{"compound": "TiMo3Se8", "space_group": "P-6m2, #187", "method": "rVV10", "lowest optical phonon at the zone centre (negative if imaginary) [cm⁻¹]": 15.24}
{"compound": "ordered PbTe0.5S0.5", "space_group": "R-3m, #166", "system": "uniaxial [11-20] strain of -1%", "method": "GGA-PBE", "energy relative to the unstrained cell [meV/atom]": 0.528, "uniaxial stress, positive in tension [GPa]": -0.539}
{"compound": "Ga12PbSn", "space_group": "P4/mmm, #123", "system": "under an applied pressure of 6 GPa", "method": "DFT-LDA", "remark": "doubtful", "density of states within about 0.4 eV of the Fermi level [states/eV per atom]": 0.492}
{"compound": "Sc2TlP3", "space_group": "P-6m2, #187", "method": "r2SCAN meta-GGA", "formation energy [eV per atom]": -0.80}
{"compound": "WNi", "space_group": "P4/mmm, #123", "method": "GGA-PBE", "remark": "without LO-TO splitting", "highest zone-center phonon [cm⁻¹]": 217}
{"compound": "ZnGeO2", "space_group": "Cmc21, #36", "system": "cell parameters taken from SnGeO2", "method": "revPBE", "theoretical band gap [eV]": 1.02}
{"compound": "ordered HgSe0.25Te0.75", "space_group": "P-43m, #215", "system": "uniaxial [111] strain of -2.4%", "method": "PBE+D3", "volume [Å³ per atom]": 33.5}
{"compound": "In5AlP4As2", "space_group": "Cm, #8", "method": "PET-MAD-S 1.6 (machine-learned potential)", "remark": "without LO-TO splitting", "highest zone-center phonon [cm⁻¹]": 373}